First-principles data

At the RPBE//rev-vdW-DF2 level, the reaction Rh(C2H4)2(acac)* → Rh(C2H4)2* + acac* on Rh(111) precovered with 1.3 acac per nm² (1.57 nm² cell, acac: acetylacetonate) (remark: any barrier to entering the layer is left out) shows an E_TS relative to the gas-phase reactant of 1.60 eV.

According to rev-vdW-DF2, the decomposition of SiH3Cl* to SiH2Cl* + H* over Co/Si-terminated CoSi(100) in the presence of preadsorbed atomic chlorine (8.5 atoms/nm²) (surface cell area 1.17 nm²) (remark: this method missed its lab check on clean surfaces' barriers; the surface itself rearranges) has an E_TS relative to the gas-phase reactant of 0.58 eV.

According to rev-vdW-DF2, (CH3)2NNH2* → CH3N(CH2)NH2* + H*, Ru(0001), 3.1 Me-amd nm⁻² precoverage (1.59 nm² cell, Me-amd: N,N'-dimethylacetamidinate) (remark: this method missed its lab check on clean surfaces' barriers; any barrier to entering the layer is left out) has an E_TS relative to the gas-phase reactant of 0.21 eV.

According to r2SCAN+rVV10//rev-vdW-DF2, the reaction CH3CH(CH3)OH* → CH3CH(CH3)O* + H* on Mo(110) precovered with 2.3 (Cp) per nm² (1.75 nm² cell) (remark: the same calculation in rev-vdW-DF2 missed its lab check on clean surfaces' barriers; any barrier to entering the layer is left out) has an E_TS relative to the gas-phase reactant of -0.69 eV.